First-principles data

| crystal | system | theory | remark | result |
|---|---|---|---|---|
| the gas-phase dissociative electron attachment e⁻ + AlF3(C2H4) → AlF2(C2H4)⁻ + F | - | B2GP-PLYP-D3(BJ)//ωB97X-D3(BJ) | not checked against measurements | thermodynamic threshold energy at 0 K 4.49 eV |
| H3PO4-mediated Ge–O bond cleavage of Ge(OH)3-OH in water | 3 further explicit waters, etchant at 1 mol/L, associative path | r²SCAN-D4/SMD//B3LYP-D4 | this method missed its lab check | ΔG‡(25 °C, largest rise from reactants or any earlier minimum) 23.3 kJ/mol; base-10 logarithm of the per-bond Eyring rate in s⁻¹ at 25 °C and an etchant concentration of 1 mol L⁻¹ 8.7 |
| amorphous In-Ga-Zn-O (In:Ga:Zn = 2:1:3) | In atom (neighbours O at 2.12, 2.21, 2.22, 2.23, 2.29 and 2.31 Å; nearest metal Zn at 3.06 Å; 3.09 Å from the defect) at interstitial H (charge 0; as H on metal; nearest metals Zn at 1.7 Å, In at 2.0 Å, Zn at 2.8 Å, Zn at 2.9 Å and Zn at 3.0 Å) | LAK on r²SCAN geometries | a learned potential made the glass; the structure isn't a minimum in HSE06; this form is never the stable one in HSE06 | N_s↑ − N_s↓ in the atom's PAW sphere -0.002 electrons; p-electron spin moment of the atom within its PAW sphere -0.002 electrons; atomic d spin population ρ_d within the PAW radius 0.000 electrons |
| the reaction IrCp(CO)2(g) + 1/2 HCHO(g) → Ir(s) + CpH(g) + 5/2 CO(g) | - | optB88-vdW//rev-vdW-DF2 | this method missed its lab check, putting depositions too far uphill | ZPE-uncorrected reaction energy (electronic energies only) 1.30 eV; Gibbs free energy change at 200 °C for gaseous reactants and products each at 1 bar -0.21 eV; Gibbs free energy change at 300 °C for gaseous reactants and products each at 1 bar -0.50 eV; Gibbs free energy change at 400 °C for gaseous reactants and products each at 1 bar -0.78 eV |
| Y-doped m-HfO2 (space group P21/c), 6.25 cat.% Y, with 1.56% compensating and 3.12% uncompensated vacancies on the O sites | stress-free, one quasi-random Hf30Y2O61 cell | DFT (PBEsol) | not checked against measurements | average clamped static dielectric constant 18.6; direction-averaged optical permittivity 5.35; lowest principal static κ at fixed strain 15.6; intermediate principal static dielectric constant at constant strain 19.3; highest principal static relative permittivity at constant strain 20.8 |
| process PO2H(g) + e⁻ → P(O)H(g) + O⁺(g) + 2e⁻ | - | r²SCAN-D4//ωB97X-D3(BJ) | not checked against measurements | thermodynamic threshold energy at 0 K 19.69 eV |
| amorphous In-Ga-Zn-O (In:Ga:Zn = 1:3:6) | In atom (neighbours O at 2.09, 2.09, 2.20, 2.21, 2.24 and 2.33 Å; nearest metal Ga at 3.07 Å; 4.95 Å from the defect) at an O vacancy (charge +1; the missing O was bonded to 1 Ga and 2 Zn; nearest metals Zn at 1.6 Å, Ga at 1.8 Å, Zn at 2.4 Å, Zn at 2.6 Å and Ga at 2.8 Å) | HSE06 on r²SCAN geometries | a learned potential made the glass; this form is never the stable one in HSE06 | N_s↑ − N_s↓ in the atom's PAW sphere 0.001 electrons; p-electron spin moment of the atom within its PAW sphere 0.001 electrons; atomic d spin population ρ_d within the PAW radius 0.001 electrons |
| hexagonal GaN | point defect Si_i | r2SCAN meta-GGA | - | Q_Bader(Si), q = +4 3.15 e; Q_Bader(Si), q = +2 3.00 e; Q_Bader(Si), q = 0 0.90 e |
| reaction Al(acac)(CH3)2* → Al(acac)(CH3)* + CH3* on Rh(111) | acac: acetylacetonate | harmonic transition-state theory on r²SCAN+rVV10//rev-vdW-DF2 | the same calculation in rev-vdW-DF2 missed its lab check on barriers; a bond is so stretched that an adsorbate may be little more than its pieces; the slab's lower magnetic state isn't used | log10 k_fwd (s⁻¹) at 200 °C 12.8; log10 k_fwd (s⁻¹) at 300 °C 12.8; log10 k_fwd (s⁻¹) at 400 °C 12.8 |
| gas-phase reaction Ru(CO)4(NMe3) → Ru(CO)4 + NMe3 | - | ωB97M(2)//PBE0-D3(BJ) | this method missed its lab check | bond dissociation enthalpy, ΔH_298 116.2 kJ/mol |
| (0001) surface of ruthenium carrying 1.0 F per nm² on the terrace | etch step *RuF + *F → RuF2(g) (the Ru is an adatom, and takes F from the terrace), 1.01 nm² cell | RPBE//r²SCAN+rVV10 | not checked against measurements; a higher saddle may lie on the way | activation energy 0.53 eV; E_TS − E_products(ads) 0.19 eV |
| O-vacancy defect near the interface of an amorphous HfO2 film on amorphous InGaZnO4 | 3.7 Å into the amorphous HfO2 from interface 1, at a site bonded to 4 Hf | HISS | one site in one model; shallow levels aren't counted; a lower structure may be missing | stable defect charge from VBM to CBM of amorphous InGaZnO4 2 e |
| aqueous cleavage of the In-O bond of In(OH)2(H2O)-OZn(OH)(H2O)2 (a cluster model of an oxide of In, Ga, Zn or Sn, such as IGZO or ITO) by F⁻ | 3 further explicit waters, etchant at 1 mol/L, a path on which the metal first binds the new group | ωB97M-V/SMD//B3LYP-D4 | this method missed its lab check; the change with temperature is unreliable; the metal has fewer neighbors than in many solids, so may react far more easily than its film; the metal may hold too few waters; ωB97M-V's barriers on metals are below measured ones; forms with a further bridge, which can be much lower, were left out | ΔG‡(80 °C, largest rise from reactants or any earlier minimum) 46.4 kJ/mol; base-10 logarithm of the per-bond Eyring rate in s⁻¹ at 80 °C and an etchant concentration of 1 mol L⁻¹ 6.0 |
| low-density a-InGaZnO4 (ρ = 4.75 g/cm³) | O atom (bonded to 2 Ga and 1 Zn; 2.90 Å from the defect) at an O vacancy holding one H (charge -1; as H on metal; the missing O was bonded to 2 In, 1 Ga and 1 Zn; nearest metals Ga at 1.7 Å, Zn at 2.6 Å, In at 2.6 Å, In at 3.0 Å and Zn at 3.4 Å) | r2SCAN meta-GGA | not checked against measurements; a learned potential made the glass; it may ionize in a larger cell; metals trap two of the electrons, and in HSE06 such forms are almost never as stable as charge +1; includes a lasting rearrangement of the glass; without the cell's charged background, about 0.2 eV higher per unit of positive charge; with the core hole its sign may differ | initial-state oxygen 1s core-electron binding energy minus its mean value in the film without defects 0.34 eV; initial-state chemical shift of the O 1s XPS binding energy from the same atom's defect-free value -0.23 eV |
| alpha-quartz SiO2 | (B_Si–Ga_Si) defect complex, charge -1, spin 1/2, about C1 symmetry, nucleus: Si with 4 O at 1.59 to 1.63 Å, 3.77 Å from the atom with the most spin | PBEsol on HSE06 geometries | - | spin density integrated over the atom's Voronoi cell 0.000 electrons |
| Zn0.67Mg0.33O (wurtzite), Ti content 2.08% of cation sites, compensating cation vacancies 2.08% of cation sites | stress-free, one quasi-random Zn30Mg16TiO48 cell | DFT-LDA | the same calculation in r2SCAN+rVV10 missed its lab check | ε_∞ perpendicular to c 3.98; extraordinary component of the high-frequency dielectric tensor, E ∥ c 4.08 |